Compound	Case	Theory	Remark	Initial-state O 1s binding-energy shift (relative to its element's mean in the defect-free film) [eV]	Initial-state O 1s binding-energy shift (relative to the same atom without the defect) [eV]
a-InGaZnO (In:Ga:Zn = 2:2:1)	O atom (bonded to 1 In and 2 Ga; 3.66 Å from the defect) at interstitial H (charge -1; as a hydroxyl; nearest metals Ga at 2.4 Å, Zn at 2.6 Å, Zn at 2.6 Å, In at 2.8 Å and Ga at 2.9 Å)	r²SCAN	not checked against measurements; a learned potential made the glass; it may ionize in a larger cell; metals trap two of the electrons, and in HSE06 such forms are almost never as stable as charge +1; without the cell's charged background, about 0.2 eV higher per unit of positive charge; with the core hole its sign may differ	0.41	0.17
a-InGaZnO (In:Ga:Zn = 2:1:1)	O atom (bonded to 1 In and 2 Ga; to 1 In, 2 Ga and 1 Zn without the defect; 2.02 Å from the defect) at an O vacancy (charge +2; the missing O was bonded to 2 In, 1 Ga and 1 Zn; nearest metals Zn at 2.2 Å, Ga at 2.4 Å, In at 2.4 Å, In at 2.6 Å and Zn at 3.5 Å)	r²SCAN	not checked against measurements; a learned potential made the glass; without the cell's charged background, about 0.2 eV higher per unit of positive charge; with the core hole its sign may differ	0.48	0.69
amorphous InGaZnO4 generated with a cooling rate of 3 K/ps	O atom (bonded to 1 In, 2 Ga and 1 Zn; 3.54 Å from the defect) at interstitial H (charge -1; as H on metal; nearest metals Zn at 1.8 Å, In at 1.9 Å, Zn at 2.5 Å, In at 3.4 Å and Zn at 3.5 Å)	r²SCAN	not checked against measurements; a learned potential made the glass; usually not the lowest form at this charge; includes a lasting rearrangement of the glass; without the cell's charged background, about 0.2 eV higher per unit of positive charge; with the core hole its sign may differ	0.60	0.14
a-InGaZnO (In:Ga:Zn = 5:1:3)	O atom (bonded to 2 In and 1 Ga; 3.79 Å from the defect) at interstitial H (charge +1; as a hydroxyl; nearest metals Zn at 2.4 Å, In at 2.7 Å, In at 2.9 Å, In at 2.9 Å and In at 2.9 Å)	r²SCAN	not checked against measurements; a learned potential made the glass; includes a lasting rearrangement of the glass; without the cell's charged background, about 0.2 eV higher per unit of positive charge; with the core hole its sign may differ	-0.55	-0.22
a-InGaZnO (In:Ga:Zn = 10:1:1)	O atom (bonded to 3 In; 3.06 Å from the defect) at interstitial H (charge +1; as a hydroxyl; nearest metals In at 2.5 Å, In at 2.7 Å, Zn at 2.7 Å, In at 2.9 Å and In at 3.1 Å)	r²SCAN	not checked against measurements; a learned potential made the glass; without the cell's charged background, about 0.2 eV higher per unit of positive charge; with the core hole its sign may differ	0.30	0.04
amorphous ternary oxide containing indium and zinc in a mole ratio of 2 to 1	O atom (bonded to 3 In and 1 Zn; 2.41 Å from the defect) at interstitial H (charge +1; as a hydroxyl; nearest metals In at 2.6 Å, In at 2.6 Å, Zn at 2.7 Å, Zn at 2.8 Å and Zn at 3.0 Å)	r²SCAN	not checked against measurements; a learned potential made the glass; includes a lasting rearrangement of the glass; without the cell's charged background, about 0.2 eV higher per unit of positive charge; with the core hole its sign may differ	0.39	0.29
a-InGaZnO (In:Ga:Zn = 3:1:2)	O atom (bonded to 1 In, 1 Ga and 2 Zn; 3.52 Å from the defect) at interstitial H (charge +1; as a hydroxyl; nearest metals Zn at 2.3 Å, Zn at 2.5 Å, Zn at 2.5 Å, In at 2.6 Å and In at 2.7 Å)	r²SCAN	not checked against measurements; a learned potential made the glass; without the cell's charged background, about 0.2 eV higher per unit of positive charge; with the core hole its sign may differ	0.26	0.01
amorphous ternary oxide containing gallium and zinc in a mole ratio of 1 to 2	O atom (bonded to 4 Zn; 3.96 Å from the defect) at interstitial H (charge -1; as a hydroxyl; nearest metals Zn at 2.5 Å, Zn at 2.7 Å, Zn at 2.8 Å, Ga at 2.9 Å and Ga at 3.0 Å)	r²SCAN	not checked against measurements; a learned potential made the glass; it may ionize in a larger cell; metals trap two of the electrons, and in HSE06 such forms are almost never as stable as charge +1; without the cell's charged background, about 0.2 eV higher per unit of positive charge; with the core hole its sign may differ	-0.06	0.00
amorphous In-Ga-Zn oxide (In:Ga:Zn = 1:4:1)	O atom (bonded to 2 Ga and 1 Zn; 2.76 Å from the defect) at an O vacancy holding one H (charge -1; as H on metal; the missing O was bonded to 1 In and 2 Ga; nearest metals Ga at 1.4 Å, In at 1.9 Å, Ga at 2.1 Å, In at 3.4 Å and Ga at 3.5 Å)	r²SCAN	not checked against measurements; a learned potential made the glass; metals trap two of the electrons, and in HSE06 such forms are almost never as stable as charge +1; without the cell's charged background, about 0.2 eV higher per unit of positive charge; with the core hole its sign may differ	-0.05	-0.25
a-InGaZnO (In:Ga:Zn = 4:2:3)	O atom (bonded to 2 In and 2 Zn; 3.86 Å from the defect) at interstitial H (charge -1; as H on metal; nearest metals In at 1.8 Å, Zn at 1.8 Å, Ga at 2.8 Å, In at 2.9 Å and Zn at 3.0 Å)	r²SCAN	not checked against measurements; a learned potential made the glass; usually not the lowest form at this charge; without the cell's charged background, about 0.2 eV higher per unit of positive charge; with the core hole its sign may differ	0.42	-0.09
a-InGaZnO (In:Ga:Zn = 1:1:4)	O atom (bonded to 1 In and 3 Zn; 3.26 Å from the defect) at an O vacancy (charge 0; the missing O was bonded to 1 In, 1 Ga and 1 Zn; nearest metals Ga at 1.4 Å, Zn at 1.5 Å, In at 2.8 Å, Ga at 3.3 Å and Zn at 3.5 Å)	r²SCAN	not checked against measurements; a learned potential made the glass; with the core hole its sign may differ	-0.07	-0.23
amorphous Ga-Zn oxide (Ga:Zn = 1:1)	O atom (bonded to 2 Ga and 2 Zn; 2.66 Å from the defect) at an O vacancy holding two H (charge +2; as one H on metal and a hydroxyl; the missing O was bonded to 2 Ga and 1 Zn; nearest metals Ga at 1.7 Å, Ga at 2.1 Å, Zn at 2.2 Å, Zn at 3.3 Å and Zn at 3.5 Å)	r²SCAN	not checked against measurements; a learned potential made the glass; without the cell's charged background, about 0.2 eV higher per unit of positive charge; with the core hole its sign may differ	0.70	-0.12